Calculated properties

* amorphous Ga2O3, Ga atom (neighbours O at 1.82, 1.84, 1.87 and 1.88 Å; nearest metal Ga at 2.91 Å; 4.51 Å from the defect) at an O vacancy (charge +1; the missing O was bonded to 4 Ga; nearest metals Ga at 1.7 Å, Ga at 2.1 Å, Ga at 2.2 Å, Ga at 2.3 Å and Ga at 3.3 Å): HSE06 on r2SCAN geometries (remark: not checked against measurements; a learned potential made the glass; this method's Ga and In couplings were 30 to 70% too small in two measured radicals; the isotropic part lacks core polarization; this form is never the stable one in HSE06) isotropic ⁶⁹Ga hyperfine coupling 56.0 MHz, principal ⁶⁹Ga hyperfine value (smallest in size) 52.8 MHz, principal ⁶⁹Ga hyperfine value (middle in size) 53.0 MHz, principal ⁶⁹Ga hyperfine value (largest in size) 62.3 MHz
* β-Si3N4(0001) slab terminated by 6.0 NH2 and 6.0 NH per square nanometer of surface, F atom (bonded to C; 2.2 Å above the adsorbate-free surface's top heavy atom; one of 3 alike) of intact adsorbed hexafluoroacetylacetone (enol), coverage 0.67 per nm²: PBEsol ΔSCF on r2SCAN+rVV10 geometries (remark: not checked against measurements; at best metastable, as a reacted form is lower) core-level F 1s binding-energy shift (relative to F bonded to C in gaseous Hhfac, 1.35 Å from its heavy neighbour) -3.16 eV